Simulation summary

Mo3Ti5 (Pmm2) by r2SCAN meta-GGA => shear modulus 24 GPa, Young's modulus of elasticity 68 GPa
Ag(BF4)F2 (P-1) by r²SCAN+rVV10 => shear modulus 11 GPa, Young's modulus of elasticity 28 GPa
Ba2ZrWO6 (Fm-3m) by r2SCAN meta-GGA => shear modulus 88 GPa, Young's modulus of elasticity 227 GPa
PbI2 (lead(II) iodide) (Cccm) by r²SCAN+rVV10 => shear modulus 8 GPa, Young's modulus of elasticity 21 GPa [expt.: PbI2 (CdI2 type, P-3m1): shear modulus 6.59 GPa (298 K, Hill average from single-crystal constants, Brillouin scattering)]